[r2SCAN] barium calcium iron nitride BaCaFeN2 [C2/m, No. 12], neutral iron monovacancy, in the iron-rich limit: defect formation enthalpy ΔH_f = 2.0 eV
[r²SCAN+rVV10] ordered In0.5Al0.5Bi [I-42d, No. 122], neutral bismuth monovacancy, in the bismuth-rich limit: defect formation enthalpy ΔH_f = 2.5 eV
[r2SCAN] CuMnO3 [P-1], neutral O vacancy, O-rich: defect formation enthalpy ΔH_f = 2.8 eV
[r²SCAN+U] Li2NiSn3O8 [R-3m], neutral O vacancy, O-rich: defect formation enthalpy ΔH_f = 4.5 eV
[r2SCAN] silver magnesium indium telluride AgMg2InTe4 [I-42m, No. 121], neutral magnesium monovacancy, in the magnesium-rich limit: defect formation enthalpy ΔH_f = 3.9 eV
[r2SCAN] copper thiophosphate [Pmn21, No. 31], neutral copper monovacancy, in the copper-rich limit: defect formation enthalpy ΔH_f = 0.4 eV
[r²SCAN+U] MgFeC2O6 [R-3, No. 148], neutral iron monovacancy, in the iron-rich limit: defect formation enthalpy ΔH_f = 3.7 eV
[r2SCAN] yttrium aluminum nitride YAl7N8 [Cm, No. 8], neutral aluminum monovacancy, in the aluminum-rich limit: defect formation enthalpy ΔH_f = 7.4 eV
[r2SCAN] gadolinium zirconium nitride Gd2Zr2N3 [C2/m, No. 12], neutral nitrogen monovacancy, in the nitrogen-rich limit: defect formation enthalpy ΔH_f = 4.4 eV
[r²SCAN+rVV10] LiCaBr3 [P21/m], neutral Ca vacancy, Ca-rich: defect formation enthalpy ΔH_f = 8.2 eV
[r2SCAN] ScVO3 [Pnma], neutral O vacancy, O-rich: defect formation enthalpy ΔH_f = 6.0 eV
[r2SCAN] Fe2WO6 [Pbcn], neutral O vacancy, O-rich: defect formation enthalpy ΔH_f = 3.2 eV
[r²SCAN+rVV10] K-Ag-Sn compound KAgSn3 [I4mm, No. 107], neutral tin monovacancy, in the tin-rich limit: defect formation enthalpy ΔH_f = 0.8 eV
[r2SCAN] copper niobium sulfide CuNbS2 [P63mc, No. 186], neutral sulfur monovacancy, in the sulfur-rich limit: defect formation enthalpy ΔH_f = 2.9 eV
[r2SCAN] Rb-Ag-In compound RbAgIn [P21/m, No. 11], neutral indium monovacancy, in the indium-rich limit: defect formation enthalpy ΔH_f = 1.1 eV
[r2SCAN] iridium trioxide [R-3c, No. 167], neutral oxygen monovacancy, in the oxygen-rich limit: defect formation enthalpy ΔH_f = 1.9 eV
[r2SCAN] ordered Ga0.25Al0.75N [Pm, No. 6], neutral aluminum monovacancy, in the aluminum-rich limit: defect formation enthalpy ΔH_f = 9.5 eV
[r²SCAN+U] GdVO3 [Pnma], neutral O vacancy, O-rich: defect formation enthalpy ΔH_f = 6.3 eV
[r2SCAN] SrLa3Ru [Pm-3m], neutral La vacancy, La-rich: defect formation enthalpy ΔH_f = 1.6 eV
[r²SCAN+rVV10] Heusler FeRu2Si, neutral iron monovacancy, in the iron-rich limit: defect formation enthalpy ΔH_f = 1.9 eV
[r2SCAN] Ba8Nb7O24 [P-3m1], neutral O vacancy, O-rich: defect formation enthalpy ΔH_f = 5.7 eV
[r2SCAN] lithium hafnium molybdenum oxide Li2HfMoO6 [R3, No. 146], neutral oxygen monovacancy, in the oxygen-rich limit: defect formation enthalpy ΔH_f = 4.8 eV
[r²SCAN+rVV10] Zn3TeS2 [Cc], neutral S vacancy, S-rich: defect formation enthalpy ΔH_f = 3.9 eV
[r2SCAN] Ruddlesden-Popper Ti2Ca3O7, neutral oxygen monovacancy, in the oxygen-rich limit: defect formation enthalpy ΔH_f = 5.3 eV